* rhombohedral Ti$_{2}$Al$_{3}$Co$_{3}$ intermetallic (R$\bar{3}$m): EAM (force field) elastic constant C44 39.80 GPa, Poisson's ratio (Hill average) 0.345, longitudinal speed of sound in a polycrystal 6.030 km/s, transverse speed of sound in a polycrystal 2.934 km/s, elastic Debye temperature 401.1 K
* hexagonal Mg$_{3}$InN$_{3}$ (magnesium indium nitride) (P6$_{3}$/mmc): PET-OMat-S (machine-learned potential) elastic constant C44 20.98 GPa, Poisson's ratio (Hill average) 0.337
* MgTiF6 (R-3): GGA-PBEsol (remark: doubtful: the cell may not be fully relaxed) elastic constant C44 34.23 GPa
* hexagonal SrAl$_{2}$P$_{2}$ (strontium aluminum phosphide) (P6$_{3}$/mmc): PET-OMAD-S+D3(BJ) (machine-learned potential) elastic constant C44 45.76 GPa, Poisson's ratio (Hill average) 0.229, longitudinal speed of sound in a polycrystal 6.491 km/s, transverse speed of sound in a polycrystal 3.846 km/s, elastic Debye temperature 455.8 K
* cubic Ag$_{3}$TlZrS$_{4}$ (silver thallium zirconium sulfide) (P$\bar{4}$3m): BEEF-vdW elastic constant C44 2.35 GPa, Poisson's ratio (Hill average) 0.413, longitudinal speed of sound in a polycrystal 2.724 km/s, transverse speed of sound in a polycrystal 1.050 km/s, elastic Debye temperature 115.4 K
* trigonal Ni$_{2}$PdCuSn$_{4}$ intermetallic (P$\bar{3}$m1): MACE-MPA-0 (machine-learned potential) elastic constant C44 50.93 GPa, Poisson's ratio (Hill average) 0.327, longitudinal speed of sound in a polycrystal 4.029 km/s, transverse speed of sound in a polycrystal 2.041 km/s, elastic Debye temperature 256.2 K
* rhombohedral Ti$_{2}$PtNiSi$_{2}$ (titanium platinum nickel silicide) (R3m): PET-OMat-S (machine-learned potential) elastic constant C44 78.96 GPa, Poisson's ratio (Hill average) 0.286, longitudinal speed of sound in a polycrystal 6.179 km/s, transverse speed of sound in a polycrystal 3.381 km/s, elastic Debye temperature 447.2 K
* La2CrCo3P4 (P-4m2): MACE-MPA-0 (machine-learned potential) elastic constant C44 80.87 GPa, Poisson's ratio (Hill average) 0.263, longitudinal speed of sound in a polycrystal 5.720 km/s, transverse speed of sound in a polycrystal 3.243 km/s, elastic Debye temperature 430.1 K